Calculated properties

[HSE06 ΔSCF] HfO2/SiO2 on Si(001), Si atom (bonded to 4 Si at 2.36 to 2.38 Å; 5.6 Å from the defect's centre; 1.7 Å into the Si from the Si/SiO2 interface at the channel's upper face) at interstitial H (charge 0; spin moment 1 μB; 1.4 Å into the amorphous SiO2 from the Si/SiO2 interface at the channel's upper face) in a stack (remark: atoms' shifts narrowly missed their lab check; one small model of the interface; the mean of any spin-split line; the frozen core made Si's shifts 12% too large in test molecules): defect-induced shift in the Si 2p binding energy of the same atom = 0.00 eV
[PBEsol ΔSCF on r2SCAN geometries] 4H-SiC (space group P6₃mc), pair made of C-site P and C-site Cl, 4H polytype, charge 0, on the C site with 4 Si at 1.88 to 1.90 Å and the C site with 4 Si at 1.89 Å, atom: Si with 2 C at 1.81 Å, 1 P at 2.10 Å and 2 Si at 2.42 to 2.43 Å, 2.1 Å from the defect (remark: such values missed their lab check; the frozen core may make Si's shifts 10 to 20% too large): ΔE_B(Si 2p) relative to the same site in the perfect lattice = -1.07 eV, Si 2p binding energy minus its site-averaged value in the defect-free lattice = -1.05 eV
[PBEsol ΔSCF on HSE06 geometries] Si₂N₂O on (001)-oriented Si, Si atom (bonded to 2 O at 1.58 to 1.66 Å and 2 N at 1.72 to 1.87 Å; 2.5 Å from the defect's centre; 1.4 Å into the amorphous Si2N2O from the interface) at a Si dangling bond (backed by two N and one O) (charge +1; 3.6 Å into the amorphous Si2N2O from the interface) in a stack (remark: atoms' shifts narrowly missed their lab check; one small model of the interface; the frozen core made Si's shifts 12% too large in test molecules; includes this model's interface dipole): BE(Si 2p) − mean BE(Si 2p inside defect-free Si) = 3.94 eV, Si 2p binding energy shift due to initial-state effects, relative to the line averaged over the silicon interior before the defect is introduced = 2.60 eV, core-hole relaxation contribution to the Si 2p photoelectron binding-energy shift, with zero at the mean line inside the defect-free silicon = 1.34 eV
[PBEsol ΔSCF on HSE06 geometries] SiO₂ over Si₃N₄, Si atom (bonded to 3 N at 1.76 to 1.78 Å; 1.8 Å from the defect's centre; 6.5 Å into the amorphous Si3N4 from the interface) at an N vacancy (charge -3; 6.2 Å into the amorphous Si3N4 from the interface) in a stack (remark: atoms' shifts narrowly missed their lab check; one small model of the interface; not converged with the cell's size; the frozen core made Si's shifts 12% too large in test molecules): Si 2p binding energy shift relative to the average inside the defect-free amorphous Si₃N₄ = -2.55 eV, initial-state contribution to the Si 2p core-level shift relative to the mean line position inside defect-free amorphous Si₃N₄ = -1.93 eV, final-state contribution to the Si 2p core-level shift relative to the mean line inside defect-free amorphous Si₃N₄ = -0.62 eV
[PBEsol ΔSCF on HSE06 geometries] nitrided SiO₂ on the (0001) and (000-1) faces of 4H-SiC, Si atom (bonded to 2 O at 1.64 Å, 1 C at 1.86 Å and 1 Si at 2.53 Å; 1.5 Å from the defect's centre; 1.0 Å into the amorphous SiO2 from the interface at the C face (000-1) of 4H-SiC) at an O vacancy (charge 0; 1.5 Å into the amorphous SiO2 from the interface at the C face (000-1) of 4H-SiC) in a stack (remark: atoms' shifts narrowly missed their lab check; one small model of the interface; the frozen core made Si's shifts 12% too large in test molecules; includes this model's interface dipole): shift in the silicon 2p core-electron binding energy from its mean inside the pristine 4H-SiC = 1.07 eV, initial-state (IS) core-level shift ΔE_IS of Si 2p, with the mean binding energy inside defect-free 4H-SiC taken as zero = 0.70 eV, screening contribution to the Si 2p binding-energy shift, referenced to the average peak position inside the 4H-SiC without the defect = 0.37 eV
[HSE06 ΔSCF] Si3N4 on the polar faces of GaN, Si atom (bonded to 4 N at 1.66 to 1.76 Å; 3.4 Å from the defect's centre; 3.3 Å into the amorphous Si3N4 from the interface at the N face (000-1) of GaN) at an N vacancy (charge -1; 4.0 Å into the amorphous Si3N4 from the interface at the N face (000-1) of GaN) in a stack (remark: atoms' shifts narrowly missed their lab check; one small model of the interface; a bond of the stack has broken; the frozen core made Si's shifts 12% too large in test molecules): defect-induced shift in the Si 2p binding energy of the same atom = -0.32 eV
[r2SCAN ΔSCF] amorphous SiO2 between TiN(001) electrodes with 1.7 more O per nm², Si atom (bonded to 4 O at 1.58 to 1.69 Å; bonded to the added O; 2.8 Å into the amorphous SiO2 from the electrode's outer plane) at interstitial O (1.8 Å into the amorphous SiO2 from the electrode's outer plane) in a stack (remark: atoms' shifts narrowly missed their lab check; one small model of the interface; the frozen core made Si's shifts 12% too large in test molecules): defect-induced shift in the Si 2p binding energy of the same atom = 0.13 eV
[r2SCAN ΔSCF on HSE06 geometries] Si₃N₄ on (001)-oriented Si, Si atom (bonded to 1 H at 1.48 Å, 1 N at 1.80 Å and 2 Si at 2.41 to 2.47 Å; bonded to the added H; 0.5 Å into the Si from the interface) at interstitial H (charge -1; 1.0 Å into the Si from the interface) in a stack (remark: atoms' shifts narrowly missed their lab check; one small model of the interface; the frozen core made Si's shifts 12% too large in test molecules): defect-induced shift in the Si 2p binding energy of the same atom = -0.21 eV
[HSE06 ΔSCF] Si₄O₅N₂ on (001)-oriented Si, Si atom (bonded to 3 Si at 2.37 to 2.45 Å; 3.2 Å from the defect's centre; 0.8 Å into the Si from the interface) at an O vacancy with added F (charge -1; 2.1 Å into the amorphous Si4O5N2 from the interface) in a stack (remark: atoms' shifts narrowly missed their lab check; one small model of the interface; the frozen core made Si's shifts 12% too large in test molecules): BE(Si 2p) − mean BE(Si 2p inside defect-free Si) = -1.32 eV
[r2SCAN ΔSCF on HSE06 geometries] monoclinic HfO2(001) on amorphous SiO2, Si atom (bonded to 3 O at 1.60 to 1.63 Å and 1 Si at 2.37 Å; 1.3 Å from the defect's centre; 4.0 Å into the amorphous SiO2 from the interface) at an O vacancy (charge 0; 4.6 Å into the amorphous SiO2 from the interface) in a stack (remark: atoms' shifts narrowly missed their lab check; one small model of the interface; the frozen core made Si's shifts 12% too large in test molecules): defect-induced shift in the Si 2p binding energy of the same atom = -0.79 eV
[HSE06 ΔSCF] SiO2 on Si0.75Ge0.25(001) strained to Si, Si atom (bonded to 3 Si at 2.34 to 2.35 Å and 1 Ge at 2.41 Å; 2.4 Å from the defect's centre; 7.5 Å into the Si0.75Ge0.25 from the interface) at interstitial H (charge -1; 8.7 Å into the Si0.75Ge0.25 from the interface) in a stack (remark: atoms' shifts narrowly missed their lab check; one small model of the interface; the alloy is an ordered stand-in; the frozen core made Si's shifts 12% too large in test molecules): defect-induced shift in the Si 2p binding energy of the same atom = -0.40 eV
[r2SCAN ΔSCF on HSE06 geometries] model 3 of the SiO₂/Si(001) interface, Si atom (bonded to 1 H at 1.47 Å and 3 Si at 2.32 to 2.33 Å; bonded to the added H; 2.1 Å into the Si from the interface) at a Si vacancy with added 3 H (charge -1; 3.3 Å into the Si from the interface) in a stack (remark: atoms' shifts narrowly missed their lab check; one small model of the interface; the frozen core made Si's shifts 12% too large in test molecules): defect-induced shift in the Si 2p binding energy of the same atom = -0.39 eV
[r2SCAN ΔSCF on HSE06 geometries] Si₀.₇₅Ge₀.₂₅ grown pseudomorphically on Si(001), Si atom (bonded to 3 Si at 2.36 to 2.50 Å; 2.0 Å from the defect's centre; 7.8 Å into the Si from the other interface) at a Si vacancy (charge 0; 7.5 Å into the Si from the interface) in a stack (remark: atoms' shifts narrowly missed their lab check; one small model of the interface; the frozen core made Si's shifts 12% too large in test molecules; includes this model's interface dipole): Si 2p BE shift (reference: mean line position inside defect-free Si₀.₇₅Ge₀.₂₅) = -0.08 eV
[r2SCAN ΔSCF on HSE06 geometries] HfO₂ on (001)-oriented Si, Si atom (bonded to 2 O at 1.61 to 1.76 Å and 2 Si at 2.33 to 2.35 Å; 2.4 Å from the defect's centre; 0.5 Å into the Si from the interface) at an O vacancy with added H (charge +3; 0.5 Å into the amorphous HfO2 from the interface) in a stack (remark: atoms' shifts narrowly missed their lab check; one small model of the interface; includes a wider rearrangement of the stack; atoms move off their sites; the passivant doesn't stay bonded at the defect; the frozen core made Si's shifts 12% too large in test molecules): defect-induced shift in the Si 2p binding energy of the same atom = 0.22 eV